r²SCAN+rVV10 on r²SCAN geometries run on LiTaO3 (lithium tantalate) (R3c), cleavage fracture along a (01-12) sheet of H_i defects, LiNbO3-type structure, 7.12 H per nm² or 2 per primitive surface cell, charge-neutral cell, cleaved between atomic planes 1.03 Å apart, Li-terminated on one side and O-terminated on the other (remark: not checked against measurements; may depend on the slab's thickness) finished: change in relaxed work of separation per H atom (bulk-to-surface segregation energy, negative if embrittling) = -1.17 eV, relative change in relaxed W_sep vs. the pure crystal = -51.7 %, relaxed cleavage energy (sum over both faces) = 1.249 J m-2
PBEsol on rescaled r²SCAN geometries run on HfO2 (hafnium dioxide) (P21/c), cleavage fracture along a (-111) sheet of H_i defects, baddeleyite-type, cell axes ordered a < b < c, β = 100°, H density 4.57 nm⁻² or 2 per primitive 2D cell, charge-neutral, split between atomic layers spaced 0.67 Å, O outermost on each side (remark: not checked against measurements) finished: change in relaxed work of separation per H atom (bulk-to-surface segregation energy, negative if embrittling) = -0.81 eV, relative change in relaxed W_sep vs. the pure crystal = -25.0 %, relaxed cleavage energy (sum over both faces) = 1.774 J m-2